First-principles data

clean tungsten (110) surface, reaction Hf(NEtMe)4 → C12H31HfN4* + H* (by C-H scission; Hf(NEtMe)4 = tetrakis(ethylmethylamido)hafnium) at a full inhibitor layer of aniline (bound by aniline → C6H6N* + ½ H2; 2.7 per nm²), lateral cell area: 1.48 nm² / rev-vdW-DF2//r2SCAN+rVV10 (remark: not checked against measurements) / TS energy relative to separated reactants: 0.13 eV / E$_{a}$ from the adsorbed state: 1.01 eV / increase in TS energy caused by the inhibitor, relative to the uninhibited surface, each at its best site: 2.96 eV
clean ruthenium (0001) surface, reaction Ru(acac)3 → Ru(acac)2* + acac* (Ru(acac)3 = tris(acetylacetonato)ruthenium) at a full inhibitor layer of bis(dimethylamino)dimethylsilane (bound by SiMe2(NMe2)2 → SiC6H17N2* + ½ H2; 1.9 per nm²), less one molecule per cell,, lateral cell area: 1.57 nm² / r2SCAN+rVV10 (remark: not checked against measurements; the top may be a constrained point on the way into the layer) / TS energy relative to separated reactants: -0.09 eV / increase in TS energy caused by the inhibitor, relative to the uninhibited surface, each at its best site: 3.91 eV
amorphous SiO$_{2}$ with 4.1 OH/nm², reaction [C10H22Si]H* + RuO4 → [C10H22Si]ORuO2(OH)* at a full inhibitor layer of (dimethylamino)dimethyl(octyl)silane (bound by SiMe2(nOct)(NMe2) + H* → SiC10H23* + C2H7N; 2.8 per nm²), lateral cell area: 1.45 nm² / optB88-vdW//r2SCAN+rVV10 (remark: not checked against measurements; one patch of a glass that a learned potential made; the reference layer relaxed to a lower form; the slab has a lower form) / TS energy relative to separated reactants: 0.41 eV / E$_{a}$ from the adsorbed state: 1.09 eV / adsorbed-product state energy with respect to the isolated reactants: -1.09 eV
NH$_{2}$/NH-terminated amorphous Si$_{3}$N$_{4}$ (4.3 NH$_{2}$/nm², 4.3 NH/nm²), reaction [C8H17O3P]H* + HfCp(NMe2)3 → [C8H17O3P]Hf(C5H5)(NMe2)2* + HNMe2 (HfCp(NMe2)3 = (cyclopentadienyl)tris(dimethylamido)hafnium) at a full inhibitor layer of octylphosphonic acid (bound by OctPO3H2 + NH2* → PC8H18O3* + NH3; 4.3 per nm²), less one molecule per cell,, lateral cell area: 1.16 nm² / HSE06-D3(BJ)//r2SCAN+rVV10 (remark: not checked against measurements; its edge-sharing tetrahedra may be unusually reactive; one patch of a glass that a learned potential made; the reference layer relaxed to a lower form; the slab has a lower form) / TS energy relative to separated reactants: 1.16 eV / E$_{a}$ from the adsorbed state: 1.85 eV / adsorbed-product state energy with respect to the isolated reactants: -0.50 eV / ΔE, separated reactants → separated products: 0.27 eV
amorphous HfO$_{2}$ with 6.7 OH/nm², reaction O-H* + ZrCl4 → O-ZrCl3* + HCl at a full inhibitor layer of butanethiol (bound by BuSH + OH* → C4H9S* + H2O; 3.3 per nm²), less one molecule per cell,, lateral cell area: 1.19 nm² / rev-vdW-DF2//r2SCAN+rVV10 (remark: not checked against measurements; an unconfirmed saddle; one patch of a glass that a learned potential made) / TS energy relative to separated reactants: -0.59 eV / E$_{a}$ from the adsorbed state: 0.90 eV / increase in TS energy caused by the inhibitor, relative to the uninhibited surface, each at its best site: 0.72 eV
bare Pnma-NiSi(010) (b < a, c), reaction MoCl5 → MoCl4* + Cl* at a full inhibitor layer of butanethiol (bound by BuSH → C4H9S* + H*; 4.4 per nm²), lateral cell area: 1.13 nm² / optB88-vdW//r2SCAN+rVV10 (remark: not checked against measurements; the slab has a lower form) / TS energy relative to separated reactants: 0.06 eV
clean copper (111) surface, reaction [C4H7O2]* + HfCp(NMe2)3 → NMe2* + [C4H7O2]Hf(C5H5)(NMe2)2* (HfCp(NMe2)3 = (cyclopentadienyl)tris(dimethylamido)hafnium) at a full inhibitor layer of butanoic acid (bound by nPrCOOH → C4H7O2* + ½ H2; 6.1 per nm²), lateral cell area: 1.48 nm² / rev-vdW-DF2//r2SCAN+rVV10 (remark: not checked against measurements; a surface atom is drawn up, over an unknown barrier; from a constrained structure, not a true saddle) / TS energy relative to separated reactants: 5.49 eV / E$_{a}$ from the adsorbed state: 5.97 eV
disordered RuO$_{2}$ adlayer on Ru(0001) with surface OH coverage of 3.8 per nm² (model of native RuOx on Ru), reaction MoCl5 → MoCl4* + Cl* at a full inhibitor layer of butanethiol (bound by BuSH + OH* → C4H9S* + H2O; 3.8 per nm²), less one molecule per cell,, lateral cell area: 1.57 nm² / optB88-vdW//r2SCAN+rVV10 (remark: not checked against measurements; from a constrained structure, not a true saddle; its electronic state is in doubt; one patch of a glass that a learned potential made; the reference layer relaxed to a lower form; the top may be a constrained point on the way into the layer) / TS energy relative to separated reactants: -0.93 eV / increase in TS energy caused by the inhibitor, relative to the uninhibited surface, each at its best site: 1.06 eV
clean platinum (111) surface, reaction Hf(NMe2)4 → C8H23HfN4* + H* (by C-H scission; Hf(NMe2)4 = tetrakis(dimethylamido)hafnium) at a full inhibitor layer of butylphosphonic acid (bound by BuPO3H2 → PC4H10O3* + ½ H2; 4.8 per nm²), less one molecule per cell,, lateral cell area: 1.67 nm² / optB88-vdW//r2SCAN+rVV10 (remark: not checked against measurements; the reference layer relaxed to a lower form) / TS energy relative to separated reactants: 0.65 eV / E$_{a}$ from the adsorbed state: 2.17 eV / increase in TS energy caused by the inhibitor, relative to the uninhibited surface, each at its best site: 3.56 eV
hydroxylated monoclinic ZrO2(-111), with 4.5 bridging OH per nm², reaction O-H* + Zr(NMe2)4 → O-Zr(NMe2)3* + HNMe2 (Zr(NMe2)4 = tetrakis(dimethylamido)zirconium) at a full inhibitor layer of butanethiol (bound by BuSH + OH* → C4H9S* + H2O; 3.0 per nm²), 1.33 nm² cell / HSE06-D3(BJ)//r2SCAN+rVV10 (remark: not checked against measurements; an unconfirmed saddle; other bonds change too; the true top may be higher) / TS energy relative to separated reactants: -1.13 eV / increase in TS energy caused by the inhibitor, relative to the uninhibited surface, each at its best site: 1.67 eV
pristine (100) surface of TiN, reaction Mo(CO)6 → Mo(CO)5* + CO* at a full inhibitor layer of thiophene (bound by thiophene → C4H3S* + ½ H2; 3.9 per nm²), lateral cell area: 1.78 nm² / rev-vdW-DF2//r2SCAN+rVV10 (remark: not checked against measurements; from a constrained structure, not a true saddle; the inhibitors move aside, over an unknown barrier) / TS energy relative to separated reactants: 2.36 eV / increase in TS energy caused by the inhibitor, relative to the uninhibited surface, each at its best site: 2.93 eV
GaN(0001), with OH on three in four of the top Ga atoms and H2O on the rest, reaction O-H* + MoO2Cl2 → O-MoOCl2(OH)*, 1.05 nm² cell / r2SCAN+rVV10 (remark: this method missed its lab check on barriers; other bonds change too; the polar slab has an unscreened field; the slab has a lower form) / TS energy relative to separated reactants: -0.74 eV
clean molybdenum (110) surface, reaction Mo(cht)(CO)3 → Mo(cht)(CO)2* + CO* (Mo(cht)(CO)3 = tricarbonyl(cycloheptatriene)molybdenum) at a full inhibitor layer of acetic acid (bound by AcOH → C2H3O* + O* + ½ H2; 3.9 per nm²), lateral cell area: 1.54 nm² / rev-vdW-DF2//r2SCAN+rVV10 (remark: not checked against measurements; a spectator ligand has slipped on or left its metal; from a constrained structure, not a true saddle; the top may be a constrained point on the way into the layer) / TS energy relative to separated reactants: 0.62 eV / E$_{a}$ from the adsorbed state: 1.29 eV / increase in TS energy caused by the inhibitor, relative to the uninhibited surface, each at its best site: 5.56 eV
amorphous MoO3 with 4.1 OH per nm² (a model of molybdenum's native oxide), reaction [C2H3O2]* + MoCl5 → Cl* + [C2H3O2]MoCl4* at a full inhibitor layer of acetic acid (bound by AcOH + OH* → C2H3O2* + H2O; 4.1 per nm²), less one molecule per cell,, 1.46 nm² cell / optB88-vdW//r2SCAN+rVV10 (remark: not checked against measurements; a structure isn't fully relaxed; an unconfirmed saddle; one patch of a glass that a learned potential made; the reference layer relaxed to a lower form) / TS energy relative to separated reactants: 0.24 eV
a-TiO$_{2}$ at 4.1 OH nm⁻² with surface-bound O-MoH(C$_{5}$H$_{5}$)$_{2}$* from the Cp2MoH2 + O-H* step with H$_{2}$ elimination, reaction MoH(C5H5)2* + H2 → MoH2(C5H5)* + CpH, lateral cell area: 1.46 nm² / rev-vdW-DF2//r2SCAN+rVV10 (remark: not checked against measurements; a lower path may exist; one patch of a glass that a learned potential made; the reference surface relaxed to a lower form; the surface rearranged as it relaxed) / TS energy relative to separated reactants: 1.54 eV
amorphous Al$_{2}$O$_{3}$ with 7.2 OH/nm², reaction GaCl3 → GaCl2* + Cl* at a full inhibitor layer of aniline (bound by aniline + OH* → C6H6N* + H2O; 4.5 per nm²), lateral cell area: 1.11 nm² / HSE06-D3(BJ)//r2SCAN+rVV10 (remark: not checked against measurements; one patch of a glass that a learned potential made; the slab has a lower form) / TS energy relative to separated reactants: 0.38 eV / E$_{a}$ from the adsorbed state: 1.02 eV / increase in TS energy caused by the inhibitor, relative to the uninhibited surface, each at its best site: 2.23 eV